First-principles data

When K7Li5Sb4O16 (P2) is calculated with r2SCAN, the lowest optical phonon frequency at Γ (imaginary shown as negative) is -48.00 cm^-1, the mean high-frequency relative permittivity is 2.987 and the direction-averaged n(0) is 1.728. We ran PBEsol on CaCo2O3 (Cmmm) and found that its lowest optical phonon frequency at Γ (imaginary shown as negative) is 52.50 cm^-1.